First-principles data

SnHfLaNaO6 [I-4] was studied in SevenNet-0 (machine-learned potential) (remark: doubtful: the cell and its end members may not have kept one structure), where its mixing enthalpy with respect to I-42m NaLaHf2O6 and I-42m NaLaSn2O6 equals -13.05 meV per atom.